Simulation summary

formula, space group, system, method, remark, result
surface-bound TaCl2 on aluminum-terminated Al3Ta(110), -, -, optB88-vdW//rev-vdW-DF2, the same calculation in rev-vdW-DF2 missed its lab check, "E_f [reference phases: Ta(s), HCl(g), H2(g)] -2.40 eV"
monoclinic HfO2, No. 14, Na_Hf center, r²SCAN, this charge state isn't settled, "nearest-neighbour Na–O distance, charge state +1 2.04 Å; Na displacement from the ideal lattice site, charge state +1 0.69 Å; nearest-neighbour Na–O distance, charge state -1 2.18 Å; Na displacement from the ideal lattice site, charge state -1 0.21 Å; nearest-neighbour Na–O distance, charge state -2 2.20 Å; Na displacement from the ideal lattice site, charge state -2 0.06 Å"
gaseous NBr2, -, name: nitrogen dibromide, ωB97M-V//ωB97X-D3(BJ), -, energy of the optimised cation relative to the vertically ionised molecule -0.21 eV; change in anion energy upon optimization from the neutral structure to loosely bound fragments -0.43 eV
Si, -, "C_i-O_i pair, charge 0, Cs symmetry, local vibrational mode: the 2nd highest of 5", r²SCAN, -, kinetic energy distribution (KED) fraction for the C atom in the defect 0.72; fractional contribution to the mode kinetic energy from a Si neighbour 1.76 Å away from the C of the defect 0.18; fractional contribution to the mode kinetic energy from a Si neighbour 1.78 Å away from the C of the defect 0.09; angle of the mode eigenvector to a ⟨100⟩ axis at the defect's carbon atom 21 deg
N(CH3)2 transfer from Al(N(CH3)2)3Cl* to the Al-terminated RuAl(100) surface to give Al(N(CH3)2)2Cl* and N(CH3)2*, -, -, harmonic transition-state theory on optB88-vdW//rev-vdW-DF2, the same calculation in rev-vdW-DF2 missed its lab check on barriers, "log10(kf/s⁻¹) at 200 °C 6.7; log10(kf/s⁻¹) at 300 °C 7.8; log10(kf/s⁻¹) at 400 °C 8.5; log₁₀(k_−1/s⁻¹), reverse step, per site with θ = 1 for each reacting adsorbate, T = 300 °C 6.2"
chlorine-passivated germanium (110) surface, -, "reaction GeH4(g) + Cl* → H* + GeH3Cl(g) (exchange with a surface group; the two bonds swap partners) at a surface Ge atom, 1.36 nm² supercell", HSE06-D3(BJ)//r²SCAN+rVV10, not checked against measurements; includes the strain of a crowded layer, forward reaction barrier from the adsorbed state 1.90 eV; transition state energy with respect to the isolated reactants 1.71 eV; reverse barrier from the adsorbed products 0.90 eV
AlMe3 adsorbed on bare RuO2(110), -, "coverage 0.85 per nm², intact", r²SCAN+rVV10, "the slab's magnetism is unchecked; the slab's magnetism is probably much exaggerated; at best metastable, as a reacted form is lower in r2SCAN+rVV10", surface distortion energy 0.53 eV; deformation energy of the adsorbate 2.06 eV; E_int between the deformed adsorbate and surface -5.22 eV; nonlocal dispersion component of E_ads -0.58 eV
the gas-phase dissociative ionization e⁻ + POI2 → PI2⁺ + O + 2 e⁻, -, -, r²SCAN-D4//ωB97X-D3(BJ), not checked against measurements, reaction threshold energy from thermochemistry at 0 K 13.17 eV
amorphous Al2O3 with 7.2 OH per 100 Å² of surface, -, "reaction O-H* + HfCl4 → O-HfCl3* + HCl at a full inhibitor layer of bis(dimethylamino)dimethylsilane (bound by SiMe2(NMe2)2 + H* → SiC4H12N* + C2H7N; 1.8 per nm²), surface cell area 1.11 nm²", HSE06-D3(BJ)//r²SCAN+rVV10, "not checked against measurements; a lower path may exist; from a constrained structure, not a true saddle; one patch of a glass that a learned potential made; the slab has a lower form; the top may be a constrained point on the way into the layer", "TS energy relative to separated reactants -0.48 eV; shift of the transition-state energy by the inhibitor, inhibited less uninhibited surface, each at its best site 1.40 eV"
Cu, Fm-3m, "solute Sn on the (111) surface, unreconstructed, with the B step (close-packed, with a triangular microfacet), on the vicinal (332) surface with terraces 11.7 Å wide, one Sn per 7.6 Å of step, relative to Sn in place of a top-layer Cu atom in the terrace's middle", PBEsol, not checked against measurements; sensitive to the k-mesh, "relative energy of the solute on a step-edge Cu lattice site -0.24 eV; site energy for substitution of a top-layer Cu atom at the foot of the step 0.83 eV; site energy of the solute adsorbed at the step, with a bulk reservoir for the extra copper atom 0.11 eV; relative energy of the adatom-on-terrace configuration (additional Cu atom taken at the bulk energy per atom) 0.82 eV"
Hf_Al at the 180° (21-30) domain wall in wurtzite AlN, -, "inversion domain boundary (IDB*) stepping via migration of its kinks, kink spacing 2½ cells, -2% biaxial strain normal to the polar axis, q = +1, 81 Å² of wall per defect", LDA on r²SCAN+rVV10 geometries, not checked against measurements, "DW migration barrier, defect-free, same wall area 1.209 eV"
"SiO2 (amorphous, Si:OH = 6:1, model formula Si36O75H6)", -, "one Ne atom, min.-energy site, 1 cell, d(center–nearest atom) = 2.92 Å in pristine glass, min. contact d(Ne···O) = 2.94 Å", PBE0-D3(BJ) on r²SCAN+rVV10 geometries, not checked against measurements; the glass is a bond-switching model, "solution energy E_sol (gas-phase reference, negative = bound) -0.07 eV"
amorphous In-Zn oxide (In:Zn = 1:5), -, "In atom (neighbours O at 2.11, 2.16, 2.17, 2.34, 2.35 and 2.43 Å; nearest metal Zn at 2.99 Å; 4.33 Å from the defect) at an O vacancy (charge +1; the missing O was bonded to 3 In; nearest metals In at 1.9 Å, In at 2.2 Å, In at 2.9 Å, Zn at 3.1 Å and Zn at 3.2 Å)", r²SCAN, a learned potential made the glass; it may ionize in a larger cell; this form is never the stable one in HSE06, spin-up minus spin-down s-electron count in the atomic PAW sphere 0.003 electrons; p component of the local spin magnetization in the PAW sphere 0.001 electrons; d contribution to the atomic spin moment inside the PAW sphere 0.000 electrons
PtSi, No. 62, "freestanding 0.72-nm-thick (010)-oriented thin film, 4 ML thick", r²SCAN, -, relaxed interlayer distance between layers 1 and 2 from the top 1.673 Å; relaxed interlayer distance between layers 2 and 3 from the top 1.831 Å; relaxed interlayer distance between layers 3 and 4 from the top 1.673 Å
dissociation of adsorbed W(CH3C(CH2)(CH3)N)((CH3)3CN) into W((CH3)3CN)* and CH3C(CH2)(CH3)N* on W(110), -, -, rev-vdW-DF2, this method missed its lab check; a ligand is bound by another atom than usual, activation barrier relative to the adsorbed reactant 0.86 eV
"bare cubic TaN(100), distorted", -, "Cl atom (bonded to Ta of the surface) of reacted ClF3 (split into Cl (on Ta) and 3 × F (on Ta)), coverage 0.65 per nm²", r²SCAN on r²SCAN+rVV10 geometries, "the thin slab distorts; the surface is metastable, as it has a lower form; other products may be lower", initial-state Bader charge of Cl (no core hole) -0.64 e; q_Bader(Cl) with the core hole (hole charge included) 0.00 e; adsorbate Bader electron gain in the core-hole state (overstates charge transfer) 0.39